First-principles data

- Mg2Cu5 [I4/mmm], biaxial ε∥ = +3%, (001) plane: GGA-PBE density of states within about 0.2 eV of the Fermi energy 0.338 states/eV per atom, direction-averaged in-plane stress σip (positive for tension) 2.486 GPa
- Pd2Ni2GeSi3 [Pm], biaxial ε∥ = +1%, (001) plane: GGA-PBE density of states within about 0.2 eV of the Fermi energy 0.317 states/eV per atom
- NbZrTaSe6 [P3m1]: GGA-PBEsol density of states within about 0.2 eV of the Fermi energy 0.394 states/eV per atom
- AuGa2 [I4/mcm]: LDA (VWN) density of states within about 0.2 eV of the Fermi energy 0.347 states/eV per atom
- Ti2S2SeTe, 2D sheet: GGA-PBEsol (remark: doubtful) density of states within about 0.2 eV of the Fermi energy 0.353 states/eV per atom
- AgIn [P3m1], -0.8% axial strain in the [0001] direction: r²SCAN (remark: doubtful) density of states within about 0.2 eV of the Fermi energy 0.303 states/eV per atom
- TaMo3N4 [P2/m]: rSCAN density of states within about 0.2 eV of the Fermi energy 0.463 states/eV per atom
- Ti3Co3GeSi2 [P-62m], under an applied pressure of 12 GPa: TPSS density of states within about 0.2 eV of the Fermi energy 0.694 states/eV per atom
- Be5Sc [P6/mmm], biaxial ε∥ = -0.5%, (0001) plane: RPBE density of states within about 0.2 eV of the Fermi energy 0.276 states/eV per atom
- InSb [Pmmn], -3% [010] uniaxial strain, lateral dimensions fixed: rSCAN density of states within about 0.2 eV of the Fermi energy 0.383 states/eV per atom, average band velocity magnitude at EF 11.63 10⁵ m/s
- CuInV2O6 [P4/mmm]: GGA-PBEsol density of states within about 0.2 eV of the Fermi energy 0.400 states/eV per atom, electron spin polarization in an energy window around EF -1.55 %
- In2B3N4P [R3m]: DFT-LDA density of states within about 0.2 eV of the Fermi energy 0.196 states/eV per atom
- Ta4WN5 [P-6m2], -2% uniaxial strain along [0001]: LAK density of states within about 0.2 eV of the Fermi energy 0.188 states/eV per atom
- CoPdNi2 [I4/mmm]: WC density of states within about 0.2 eV of the Fermi energy 1.333 states/eV per atom, average band velocity magnitude at EF 2.534 10⁵ m/s, electron spin polarization in an energy window around EF -75.31 %, largest single-site spin moment (m_max) 1.898 Bohr magnetons
- FePt [P-6m2]: r²SCAN density of states within about 0.2 eV of the Fermi energy 0.818 states/eV per atom, average band velocity magnitude at EF 3.940 10⁵ m/s, electron spin polarization in an energy window around EF -60.76 %, largest single-site spin moment (m_max) 3.052 Bohr magnetons [lab value: FePt (CuAuI type, P4/mmm): ordered moment = 2.8 μB (for Fe, 300 K, atomically ordered)]
- WV3Si2Ge2 [Pm]: rev-vdW-DF2 density of states within about 0.2 eV of the Fermi energy 0.644 states/eV per atom